Simulation summary

Mg5Hf2N6 (C222) was studied in DFT-HSE06, where its volume equals 13 Å³ per atom.

Within a learned potential, at 300 K with vibrations, on a structure that the potential relaxed and DFT didn't, MgCu4Sn (F-43m) is found to have a volume at 300 K with vibrations by a learned potential of 14.53 Å³ per atom.